Calculations on MoO3-II in P21/m (-1.5% uniaxial strain along [001]) with rVV10 (remark: without LO-TO splitting) yield a highest zone-center phonon of 994 cm-1. In experiments on unstrained MoO3 (α, orthorhombic, Pnma), the highest zone-centre phonon is 995 cm⁻¹ (powder, Raman-active modes only, Raman scattering). Calculations on tetragonal ScPt$_2$Ni in P4/mmm with HSE (remark: without LO-TO splitting) yield a highest zone-center phonon of 250 cm-1. With WC, we obtain for HfCoNiSi3 in R3m a density of states within about 0.2 eV of the Fermi level of 0.348 states/eV per atom. Calculations on Li4TeSeS4 in C2/m with HSE (remark: without LO-TO splitting) yield a highest zone-center phonon of 351 cm-1. With HSE, we obtain for L12 PtPd$_3$ (-3% biaxial strain parallel to (001)) (remark: doubtful) a mean Fermi velocity of 3.397 10⁵ m/s. With r²SCAN, we obtain for cubic Ni$_3$PtAl$_8$ in Pm$\bar{3}$m a density of states within about 0.4 eV of the Fermi level of 0.412 states/eV per atom and an energy of mixing from PtAl2 and NiAl2 in the Fm-3m structure of 3.854 meV/atom. Calculations on tetragonal MgRh$_2$NiC in P4/mmm (-2.4% biaxial strain parallel to (110)) with HSE yield a volume of 11.8 Å³/atom. With GGA-PBEsol, we obtain for monoclinic InGaAlAs$_3$ in Cc (remark: doubtful) a static dielectric constant of 15.1. With GGA-PBEsol, we obtain for NbMoSi2 in Imm2 a density of states within about 0.2 eV of the Fermi level of 0.591 states/eV per atom, a mean Fermi velocity of 3.252 10⁵ m/s, a shear modulus (Hill average) of 74.14 GPa, a Young's modulus (Hill average) of 196.3 GPa, a Drude plasma energy (mean over directions) of 3.603 eV and a resistivity times mean free path, ρλ (mean over directions) of 15.17 10⁻¹⁶ Ω m². Calculations on Cs2NaWF6 in Fm-3m with r2SCAN-L yield a density of states within about 0.2 eV of the Fermi level of 1.634 states/eV per atom. With r2SCAN50, we obtain for Cs2AgAuTe2 in P-6m2 (-1% uniaxial strain along [0001]) a calculated smallest direct gap of 2.663 eV, an energy relative to the unstrained cell of 0.385 meV/atom and a uniaxial stress, positive in tension of -0.337 GPa. With GGA-PBEsol, we obtain for monoclinic Hf$_4$Ga$_3$Si$_5$ in Cm a volume of 16.4 Å³/atom. Calculations on tetragonal MgZnS$_2$ in P$\bar{4}$m2 with OFR2 yield a calculated band gap of 2.81 eV. With GGA-PBEsol, we obtain for Na2HgGeTeSSe2 in P1 a formation energy of -0.53 eV/atom. With HSE, we obtain for trigonal In$_3$GaAl$_2$N$_6$ in P3m1 a formation energy of -0.44 eV/atom. With HSE, we obtain for GaPSSe3 in P1 a calculated band gap of 2.60 eV. Calculations on orthorhombic barium orthostannate in Fddd with HSE yield a calculated smallest direct gap of 4.286 eV, a hole mass (harmonic mean over directions) of 1.565 m_e, a shear modulus (Hill average) of 22.43 GPa, a Young's modulus (Hill average) of 60.44 GPa, a Poisson's ratio (Hill average) of 0.347 and a longitudinal speed of sound in a polycrystal of 4.221 km/s. Calculations on MgSc2Ga in Fm-3m with HSE yield a calculated band gap of 0.00 eV. Calculations on K2InH5 in P4/mmm with HISS yield a volume of 17.8 Å³/atom. With LDA, we obtain for rhombohedral Ti$_2$VMoC$_4$ in R3m a density of states within about 0.2 eV of the Fermi level of 0.465 states/eV per atom. With GGA-PBEsol, we obtain for orthorhombic MoPd$_2$ in Immm (in the TiPd$_2$ lattice) a density of states within about 0.2 eV of the Fermi level of 0.661 states/eV per atom, a mean Fermi velocity of 3.996 10⁵ m/s, a Drude plasma energy (mean over directions) of 4.790 eV and a resistivity times mean free path, ρλ (mean over directions) of 10.38 10⁻¹⁶ Ω m². Calculations on monoclinic MgAg$_2$Al$_2$ in C2/m with HSE yield a volume of 17.7 Å³/atom. With OFR2, we obtain for tetragonal Ti$_2$WRh in P4/mmm a volume of 15.1 Å³/atom. Calculations on tetragonal Cd$_5$S$_3$Te$_2$ in I$\bar{4}$m2 with PET-MAD-S 1.6 (machine-learned potential) (remark: without LO-TO splitting) yield a highest zone-center phonon of 264 cm-1. With OFR2, we obtain for hexagonal TaNiAl in P$\bar{6}$m2 a formation energy of -0.30 eV/atom. With PET-OMat-S (machine-learned potential), we obtain for monoclinic Ca$_4$TeSI$_2$ in P2/m (in the Ba$_4$TeSI$_2$ lattice) (remark: without LO-TO splitting) a highest zone-center phonon of 175 cm-1. With GGA-PBEsol, we obtain for LaEuPo2 in P4/mmm a longitudinal speed of sound in a polycrystal of 3.020 km/s, a transverse speed of sound in a polycrystal of 1.663 km/s and an elastic Debye temperature of 168.7 K. With r²SCAN, we obtain for rhombohedral RbNaSn$_2$Cl$_6$ in R3 an electron effective mass of 0.95 m_e. Calculations on Ir3Cu in R-3m with HSE (remark: doubtful: it includes the strain energy of another functional's geometry) yield a formation energy of 0.07 eV/atom. With SCAN+rVV10, we obtain for cubic Ta$_3$In in Pm$\bar{3}$n a volume of 18.1 Å³/atom. With r²SCAN, we obtain for Ba3Au2Cd2As4 in P-3m1 a formation energy of -0.96 eV/atom. Calculations on rhombohedral BaAg$_4$Sb$_2$ in R$\bar{3}$m with GGA-PBEsol yield a density of 8.156 g/cm³, a mean distance to the nearest neighbour of 2.885 Å, a lattice constant a of 4.708 Å, a lattice constant c of 25.85 Å and a mean distance from the Ba site to its 14 nearest neighbours of 3.660 Å.